Task: estimate the transition-state theory on optB88-vdW//r2SCAN+rVV10 (no better than guessing on published processes) result for the initial uptake of Hf(NO3)4 after the inhibitor (dimethylamino)trimethylsilane (100 Pa; a full layer wherever it stays) on pair of bare Cu(111) and, as its reference, amorphous SiO2 with 4.1 OH/nm² (precursor gas at 10 Pa) (remark: r2SCAN+rVV10 missed its lab check on sticking probabilities; first steps on ideal surfaces, not a film's selectivity; one patch of a glass that a learned potential made; the slab has a lower form; this approach missed its lab check on selectivity; uptake on Cu(111) may be too high; uptake on SiO2 may be too high).
Answer: log10 uptake rate on Cu(111) minus log10 uptake rate on SiO2 at 150 °C 19.8 and log10 uptake rate on Cu(111) minus log10 uptake rate on SiO2 at 250 °C 17.2